First-principles data

Q: What does DFT (r2SCAN) give for MgAl2S4 (Pnma)?
A: The rms displacement at 298 K (Mg, a) is 0.094 Å, the rms displacement at 298 K (Mg, b) is 0.104 Å, the rms displacement at 298 K (Mg, c) is 0.099 Å, the rms displacement at 298 K (Al, a) is 0.094 Å, the rms displacement at 298 K (Al, b) is 0.087 Å and the rms displacement at 298 K (Al, c) is 0.081 Å.

Task: estimate the r2SCAN+U result for sarcopside-type cobalt(II) phosphate.
Answer: rms displacement at 298 K (Co, a) 0.081 Å, rms displacement at 298 K (Co, b) 0.077 Å, rms displacement at 298 K (Co, c) 0.076 Å, rms displacement at 298 K (P, a) 0.071 Å, rms displacement at 298 K (P, b) 0.063 Å and rms displacement at 298 K (P, c) 0.067 Å

Q: What does r2SCAN+U give for groatite (NaCaMn2(HPO4)2(PO4))?
A: The rms displacement at 298 K (Na, a) is 0.149 Å, the rms displacement at 298 K (Na, b) is 0.165 Å, the rms displacement at 298 K (Na, c) is 0.134 Å, the rms displacement at 298 K (Ca, a) is 0.079 Å, the rms displacement at 298 K (Ca, b) is 0.088 Å and the rms displacement at 298 K (Ca, c) is 0.101 Å.

Q: What does DFT (r2SCAN) give for Ba2CuSi2O7 (P-421m)?
A: The rms displacement at 298 K (Ba, c) is 0.092 Å, the rms displacement at 298 K (Ba, perpendicular to c) is 0.090 Å, the rms displacement at 298 K (Cu, c) is 0.111 Å, the rms displacement at 298 K (Cu, perpendicular to c) is 0.074 Å, the rms displacement at 298 K (Si, c) is 0.074 Å and the rms displacement at 298 K (Si, perpendicular to c) is 0.073 Å.